Simulation summary

ScHSSe in #36, +2% (010) biaxial strain by r²SCAN+rVV10 -> calculated band gap 1.41 eV
dimercury sulfate in #13, (001) biaxial strain, ε∥ = +2.4%, ε⊥ = 0 by HSE06@PBE -> calculated band gap 2.91 eV
Ta4Ga3Al in #25, under uniaxial strain of +0.5% in the [001] direction by LDA -> calculated band gap 0.00 eV
H-type La2Si2O7 in P-1, +0.75% uniaxial strain along [010] by HSE06 -> calculated band gap 6.81 eV
BaSr2S3 in Immm by HSE06 -> calculated band gap 3.30 eV
Na2MnSiSe4 in #81, -0.5% (100) biaxial strain by GW (G0W0 from r²SCAN) -> calculated band gap 3.15 eV
Y3Sc3AsS5 in Cm by LDA -> calculated band gap 0.00 eV
Ga5AsSb4 in #82 by TASK -> calculated band gap 0.82 eV; vs experiment: GaAs0.2Sb0.8 (alloy, F-43m): band gap = 0.68 eV (polycrystal, 300 K, optical)
Tl3SeO4F in #140, +2.4% uniaxial deformation along [001], cell otherwise fixed by r2SCAN -> calculated band gap 3.29 eV
Cu3Al2InSe6 in #5 by r²SCAN0 -> calculated band gap 2.53 eV
SrAu2GeS2Se2 in #5 by HSE12s (remark: doubtful: the cells may differ in a second way, such as a distortion that only some of them made, so their differences needn't come from the stated change) -> calculated band gap 1.93 eV
Ba2ZnUO6 in Fm-3m by r²SCAN0 -> calculated band gap 4.66 eV